Simulation summary

One impact of a neutral 6.8 eV Xe atom on clean Pt(111) (incident at 30° from the normal, on a line that passes 1.38 Å from Pt at the top and 1.69 Å from Pt at the top, slab at 0 K) was studied in r2SCAN molecular dynamics (remark: not checked against measurements; one trajectory, not a mean), where its reflected Xe kinetic energy equals 2.52 eV, its kinetic energy of reflected xenon normalised to its impact energy (E/E_0) equals 37.0 %, its exit angle of the scattered Xe from the surface normal equals 49 ° and its scattering angle of reflected Xe relative to the incident direction equals 101 °.